Computed values

Compound	Space group	Functional	Mean Bader charge (La) [e]	Mean Bader charge (Si) [e]	Mean Bader charge (Bi) [e]
La<sub>5</sub>SiBi<sub>2</sub>	Pnma, #62	r2SCAN+rVV10	1.09	-2.03	-1.71